Simulation summary

elementary step Ir(CH2CHCHCH2)* + * → Ir(CH2CHCHCH)* + H* on Ir(100)
functional: rev-vdW-DF2
remark: this method puts whole depositions too far uphill
reaction energy (each species adsorbed separately): -0.11 eV